Simulation summary

r²SCAN+rVV10 gives the reaction Si-O + HBr → Si-Br + H-O of one molecule with one Si-O bond in a-SiO2 (at the bond with the lowest TS energy found) (remark: barely checked against measurements; a learned potential made the glass; probably about 0.2 eV too low, to judge by coupled cluster on molecules) an activation barrier (from the molecule's lowest state beside the bond) of 0.90 eV.
ωB97M-V//r²SCAN+rVV10 gives the reaction C5H13O3Si* + H* → C5H14O3Si at a full inhibitor layer of trimethoxy(propyl)silane (bound by Si(nPr)(OMe)3 + H* → SiC5H13O2* + CH4O; 2.0 per nm²) on a-TiO2 with a surface OH coverage of 4.1 per nm² (1.46 nm² surface unit cell) (remark: r2SCAN+rVV10 missed its lab check on layers' densities and losses; one patch of a glass that a learned potential made) an activation barrier of 0.96 eV, a reaction energy (to the adsorbed products) of 0.88 eV, a reaction energy (to the separated products) of 2.89 eV and a desorption energy of the gaseous product of 2.01 eV.
HSE06-D3(BJ)//r²SCAN+rVV10 gives the reaction SnH3* → SnH* + H2(g) (elimination from an adsorbed fragment; the group's H leaves with one of its own H atoms) at the two atoms of one dimer (Ge-SnH3 and Ge-H) on hydrogen-passivated (2×1) reconstruction of the silicon (001) surface, outside the reaction site (surface cell area 2.36 nm²) (remark: not checked against measurements; a higher saddle may lie on the way; the surface rearranged as it relaxed) an activation barrier of 1.40 eV and a reverse barrier (from the adsorbed products) of 0.85 eV.
HSE06-D3(BJ)//r²SCAN+rVV10 predicts that the etch step (*Si)SiBr3 → *SiBr + SiBr2(g) (SiBr2 leaving; once the site has reacted with 2 HBr) on Br-terminated Si(100)-(2×1), one Br per dimer atom (surface unit cell of 1.18 nm²) (remark: r2SCAN+rVV10 missed its lab check on barriers; includes the strain of a crowded layer) has an activation barrier of 1.34 eV and a reverse barrier (from the adsorbed products) of 1.09 eV.